Computed values

1. rock-salt indium phosphide(001), 10.9 Å thick film: r²SCAN surface energy 0.4 J/m² [lab value: InP (F-43m): surface energy 0.86 J/m² (single crystal, (110) face, indentation bend fracture)]
2. Sn₃Se₂Te(100) in Immm, 6.5 Å thick film: GGA-PBE surface energy 0.4 J/m²
3. NiAs-type titanium monosulfide(10-10), 13.8 Å thick film: GGA-PBE (remark: doubtful: it includes the strain energy of another functional's geometry) surface energy 1.1 J/m²
4. RuCoNiSi6 in Imm2, (100) surface, 3.8 Å film: PET-OMat-S (machine-learned potential) surface energy 1.4 J/m²
5. Ga2AsCl in Pmn21, (010) surface, 8.4 Å film: GGA-PBEsol (remark: doubtful: the cell's symmetry or starting geometry may have kept it from a lower structure) surface energy 0.7 J/m²
6. tungsten molybdenum silicide WMoSi₄ in Cmme, (110)-oriented surface, 5.9 Å thick film: GGA-PBE surface energy 2.4 J/m²
7. AgFeAs in P4/nmm, (001) surface, 18.0 Å film: MACE-MPA-0 (machine-learned potential) surface energy 0.6 J/m²
8. Ga-Al compound GaAl in Aem2, (100)-oriented surface, 13.7 Å thick film: PET-OMat-S (machine-learned potential) surface energy 0.6 J/m²
9. calcium cadmium arsenide CaCd₂As₂ in P-3m1, (11-20)-oriented surface, 8.9 Å thick film: PET-OMAD-S+D3(BJ) (machine-learned potential) surface energy 1.1 J/m²
10. LaCuOSe in P4/nmm, (100) surface, 4.0 Å film: PBE+U+D3 (remark: doubtful: it includes the strain energy of another functional's geometry) surface energy 1.1 J/m²
11. Hf-Zr-Ni-Al compound HfZr₂Ni₃Al₃ in Amm2, (010)-oriented surface, 11.8 Å thick film: SevenNet-l3i5 (machine-learned potential) surface energy 1.7 J/m²
12. In3Al2As2Sb3 in Imm2, (100) surface, 8.9 Å film: GGA-PBE surface energy 0.4 J/m²